Calculated properties

r2SCAN run on thiospinel Rh2CoS4, temperature: 600 K finished: cubic anharmonicity of the forces at classical thermal amplitudes as a percentage of the harmonic term = 22, four-phonon scattering as a percentage of all scattering of heat-carrying phonons = 8, percentage contribution of tunneling to thermal conductivity = 2
r2SCAN run on monoclinic IrSnSe in P21/c, temperature: 300 K finished: cubic anharmonicity of the forces at classical thermal amplitudes as a percentage of the harmonic term = 14, four-phonon scattering as a percentage of all scattering of heat-carrying phonons = 2, percentage contribution of tunneling to thermal conductivity = 1
r2SCAN run on Ga5As3S3 in Pmm2, at 600 K finished: cubic anharmonicity of the forces at classical thermal amplitudes as a percentage of the harmonic term = 24, four-phonon scattering as a percentage of all scattering of heat-carrying phonons = 18, percentage contribution of tunneling to thermal conductivity = 3
r2SCAN run on HfGeO4 in I41/a, at 600 K finished: cubic anharmonicity of the forces at classical thermal amplitudes as a percentage of the harmonic term = 17, four-phonon scattering as a percentage of all scattering of heat-carrying phonons = 4, percentage contribution of tunneling to thermal conductivity = 9